DFT results

Ca2ScTaO6 [R3] by r2SCAN meta-GGA => computed band gap 4.6 eV
Sr$_8$Al$_{12}$SbO$_{24}$I [No. 215], (311)-oriented surface by r2SCAN meta-GGA (remark: may be polar) => surface energy 1.3 J/m²
KNi$_2$P$_4$ [No. 139] by DFT (PBEsol) => bulk modulus 103 GPa
Rh$_3$InAl$_2$ [No. 123], (001)-oriented surface by the study of adsorption in BEEF-vdW (on RPBE's structures) => spread of the adsorption energy of CO over BEEF-vdW's ensemble 0.21 eV